Simulation summary

atomic H adsorbed on a free monolayer of h-BN, coverage 0.74 per nm²; r2SCAN+rVV10; Q_Bader(adsorbate), net: 0.00 e; ΔE_vac on adsorption: 0.02 eV; absolute value of the Hirshfeld magnetic moment on the adsorbate: 0.89 μB
adsorbed CH₃N(CH)CH₂CN(CH₃)CH₃ on Ni(111); rev-vdW-DF2; adsorbate net charge from Bader charge analysis: -0.53 e; change in work function due to adsorption of one adsorbate per 0.85 nm²: -1.80 eV; highest-frequency harmonic mode of the adsorbate: 3014 cm^-1